formula & system & method & remark & log10 of the uptake rate on Cu(111) over that on HfO2 (150 °C) \\
\hline
clean copper (111) versus OH-terminated amorphous HfO2 (6.7 OH/nm²) & initial uptake of isopropoxodimethylaluminium with no inhibitor, precursor partial pressure 10 Pa & transition-state theory on rev-vdW-DF2//r²SCAN+rVV10 (no better than guessing on published processes) & this method missed its lab check on sticking probabilities; first steps on ideal surfaces, not a film's selectivity; one patch of a glass that a learned potential made; this approach missed its lab check on selectivity; uptake on Cu(111) may be too high; uptake on HfO2 may be too high & -0.4 \\